First-principles data

r2SCAN predicts that Nb4CrC4 (I4/m) has a magnetic moment per atom of 0.00 μB/atom.
r2SCAN predicts that CaZr5C3 (C2/m) (remark: the magnetic order is undecided) has a magnetic moment per atom of 0.02 μB/atom.
r2SCAN+U predicts that NiScRhO5 (I4/mmm) has a magnetic moment per atom of 0.12 μB/atom.
r2SCAN+rVV10 gives RhZrSbSe5 (Pnma) a magnetic moment per atom of 0.00 μB/atom.
r2SCAN gives FeSe2 (I-42d) a magnetic moment per atom of 0.00 μB/atom.
r2SCAN predicts that CaMgCo2Cu2 (Imm2) has a magnetic moment per atom of 0.00 μB/atom.
r2SCAN predicts that Ba2O (P3m1) has a magnetic moment per atom of 0.01 μB/atom.
r2SCANh predicts that La2NiRuO6 (P2_1/c) has a magnetic moment per atom of 0.00 μB/atom.
r2SCAN gives In2SiO3 (Pnma) a magnetic moment per atom of 0.00 μB/atom.
r2SCAN gives Ba4Lu2O4(O2)3 (C2/m) a magnetic moment per atom of 0.00 μB/atom.
r2SCAN gives PdSnGe (Cmce) a magnetic moment per atom of 0.00 μB/atom.
PBEsol predicts that Ta12CrGa5C6 (P-62m) (remark: the magnetic order is undecided) has a magnetic moment per atom of 0.03 μB/atom.
r2SCAN gives YMo2N5 (P42_12) a magnetic moment per atom of 0.00 μB/atom.
r2SCAN predicts that Cu2ZrGeO6 (C2/m) has a magnetic moment per atom of 0.00 μB/atom.
r2SCAN predicts that GaZr2MoN5 (I-4m2) (remark: the magnetic order is undecided) has a magnetic moment per atom of 0.06 μB/atom.
r2SCAN+rVV10 gives SrRhCuGe2 (I-4m2) a magnetic moment per atom of 0.00 μB/atom.
r2SCAN+rVV10 gives Er(OH)Se (R-3m) (remark: 4f moments left out) a magnetic moment per atom of 0.00 μB/atom.
r2SCAN predicts that Mn5Si2B (I4/mcm) (remark: the magnetic order is undecided) has a magnetic moment per atom of 1.05 μB/atom.
r2SCAN gives Rb3YNb2O8 (P-3m1) a magnetic moment per atom of 0.00 μB/atom.
r2SCAN gives Y2MgO4 (Cmc21) a magnetic moment per atom of 0.00 μB/atom.
r2SCAN predicts that ReMnGe2 (P6_3/mmc) (remark: the magnetic order is undecided) has a magnetic moment per atom of 0.73 μB/atom.
r2SCAN gives CdFe2Te4 (I-4) a magnetic moment per atom of 0.00 μB/atom.
HSE06 predicts that NiB2O4 (C2/c) has a magnetic moment per atom of 0.00 μB/atom.
r2SCAN predicts that HfCuAg2 (Cmcm) has a magnetic moment per atom of 0.00 μB/atom.